Calculated properties

Experimentally, InAs (F-43m) has a Poisson's ratio of 0.3, a Knoop hardness of 330 kgf/mm² (298 K), a longitudinal speed of sound of 4.28 km/s and a transverse speed of sound of 2.35 km/s. Experimentally, InAs (sphalerite, F-43m) has a Debye temperature of 249 K. With PBEsol, we obtain for wurtzite InAs a second-order elastic constant C44 of 21.10 GPa, a ν (Hill average) of 0.300, a hardness (Vickers, empirical estimate) of 3.861 GPa, a polycrystalline P-wave velocity of 4.005 km/s, an isotropic aggregate V_S of 2.141 km/s and an elastic-constant Debye temperature T_D of 233.8 K. Calculations on ZnTiCo6C2 (P4/mmm) with MACE-MPA-0 (machine-learned potential) yield a second-order elastic constant C44 of 66.91 GPa.